| formula | symmetry | system | method | remark | result |
|---|---|---|---|---|---|
| V₆Cr₃MoAl₂ | I4mm | - | r2SCAN | - | density of states N(E) averaged over approximately EF ± 0.4 eV 0.810 states/eV per atom; E_mix (ref. V₃Cr₂Al and V₃Mo₂Al, both P4/mmm) 14.48 meV/atom |
| CrB-type scandium monosilicide | Cmcm | beryllium-on-silicon substitution, 3.12% Be doping | r2SCAN | - | density of states N(E) averaged over approximately EF ± 0.4 eV 0.497 states/eV per atom |
| Cr₈BC₃ | P422 | - | r2SCAN | - | density of states N(E) averaged over approximately EF ± 0.4 eV 0.816 states/eV per atom; E_mix (ref. Cr₂B and Cr₂C, both I4/mcm) 3.186 meV/atom |
| Zr₂AgS₄ | I4₁/amd | neutral vacant sulfur site, 28-atom host supercell | revTPSS | - | density of states N(E) averaged over approximately EF ± 0.4 eV 0.423 states/eV per atom |
| modified-fluorite ruthenium(IV) oxide | - | - | PBEsol+SOC | - | density of states N(E) averaged over approximately EF ± 0.4 eV 0.534 states/eV per atom |
| KFeAs | P4/nmm | - | mBEEF | - | density of states N(E) averaged over approximately EF ± 0.4 eV 0.917 states/eV per atom; spin polarization near EF -30.27 %; largest local spin magnetic moment μ_spin 2.374 Bohr magnetons |
| Mg₅Ag₂Zn | Pbam | cadmium-on-zinc substitution, 1 out of 4 | HSE06 | - | density of states N(E) averaged over approximately EF ± 0.4 eV 0.258 states/eV per atom |
| La₈Sb₂Te₄SeS | C2/m | - | r2SCAN+SOC | - | density of states N(E) averaged over approximately EF ± 0.4 eV 0.528 states/eV per atom |
| Ru₂Ni₃Cu₂ | R-3m | gold-on-nickel substitution (next to 12 Ni), 8.33% Au doping | PBEsol | - | density of states N(E) averaged over approximately EF ± 0.4 eV 1.200 states/eV per atom; spin polarization near EF -31.66 %; total spin magnetic moment of the cell 5.112 Bohr magnetons; largest local spin magnetic moment μ_spin 0.570 Bohr magnetons |
| Mg₁₄YSc | P4/mmm | - | PBEsol | - | density of states N(E) averaged over approximately EF ± 0.4 eV 0.516 states/eV per atom |
| Ti₃VN₄ | Cmmm | - | HISS | - | density of states N(E) averaged over approximately EF ± 0.4 eV 0.288 states/eV per atom |
| La2Cu3Ga | Fmmm | Pd substituting for Cu (site 2 of 2), 8.33% Pd | r2SCAN+D3(BJ)-ATM | - | density of states N(E) averaged over approximately EF ± 0.4 eV 0.739 states/eV per atom |
| HfZr2TiN4 | C2/m | neutral Hf vacancy, 32-atom cell | rev-vdW-DF2 | - | density of states N(E) averaged over approximately EF ± 0.4 eV 0.288 states/eV per atom |
| Ba₂CuSn₃ | Fmmm | - | optB88-vdW | - | density of states N(E) averaged over approximately EF ± 0.4 eV 0.371 states/eV per atom |
| Mo4MgAl19 | P1 | close pair | HSE03 | - | density of states N(E) averaged over approximately EF ± 0.4 eV 0.166 states/eV per atom |
| LaPt₄Zn₂Al | R-3m | neutral antisite platinum on the lanthanum sublattice, 32-atom host supercell | optPBE-vdW | - | density of states N(E) averaged over approximately EF ± 0.4 eV 0.404 states/eV per atom |
| Mg₄Pd₃ | R-3 | neutral vacant magnesium site (next to 7 Mg and 7 Pd), 28-atom host supercell | r2SCAN | doubtful: a label or description may not fit the structure that was computed | density of states N(E) averaged over approximately EF ± 0.4 eV 0.376 states/eV per atom |
| HfSiTe | P4/nmm | - | LDA | - | density of states N(E) averaged over approximately EF ± 0.4 eV 0.209 states/eV per atom |
| Ti₂Mo₂S₇Te | P3m1 | neutral antisite tellurium on the sulfur sublattice (site 6 of 7), 36-atom host supercell | r2SCAN+D3(BJ) | - | density of states N(E) averaged over approximately EF ± 0.4 eV 0.306 states/eV per atom; spin polarization near EF 24.67 %; largest local spin magnetic moment μ_spin 0.555 Bohr magnetons |
| Cr₄GeSe₈ | F-43m | - | r2SCAN+rVV10 | - | density of states N(E) averaged over approximately EF ± 0.4 eV 0.286 states/eV per atom; spin polarization near EF 68.38 %; largest local spin magnetic moment μ_spin 3.008 Bohr magnetons |
| AgIn₄ | I4/mmm | neutral vacant indium site (next to 4 Ag and 8 In), 25-atom host supercell | PBEsol | doubtful | density of states N(E) averaged over approximately EF ± 0.4 eV 0.424 states/eV per atom |
| InGaAl₃O₈ | Cm | - | r2SCAN | - | density of states N(E) averaged over approximately EF ± 0.4 eV 0.414 states/eV per atom |
| La₂Rh₄AgAs₃ | C222 | platinum-on-rhodium substitution (site 2 of 3), 1 out of 12 | HSE06 | - | density of states N(E) averaged over approximately EF ± 0.4 eV 0.373 states/eV per atom |
| Ir3PtAl4 | P4/mmm | neutral Ir vacancy (next to 8 Al, 5 Ir and 1 Pt), 32-atom cell | r2SCAN | - | density of states N(E) averaged over approximately EF ± 0.4 eV 0.232 states/eV per atom |